Mg2ZrBr6 (P3m1) by rev-vdW-DF2 => density 4.42 g/cm³, energy above competing phases 27 meV/atom
Ca2FeReO6 (P21/c) by r2SCAN+U => density 5.96 g/cm³, energy above competing phases -28 meV/atom
LuNiGa (Pnma) by DFT-r2SCAN => density 10.01 g/cm³, energy above competing phases -36 meV/atom, cohesive energy 4.61 eV/atom, states at Fermi level 0.54 per eV per atom
PbMnSi2O6 (C2/c) by r2SCAN+U => density 5.56 g/cm³
TaOIBr (C2/m) by r2SCAN+rVV10 => density 6.85 g/cm³, energy above competing phases 18 meV/atom, cohesive energy 5.15 eV/atom
Cu2CoCl6 (Pnnm) by r2SCAN+rVV10 => density 3.61 g/cm³, energy above competing phases 35 meV/atom, cohesive energy 3.21 eV/atom
YIrGe2 (Immm) by DFT-r2SCAN => density 9.35 g/cm³, energy above competing phases -29 meV/atom, cohesive energy 5.63 eV/atom, states at Fermi level 0.29 per eV per atom
Tl3AsS3 (R3m) by r2SCAN+rVV10 => density 7.05 g/cm³, energy above competing phases -26 meV/atom, cohesive energy 3.16 eV/atom [experiment: density 7.18 g/cm³ (ellisite, calculated from X-ray cell)]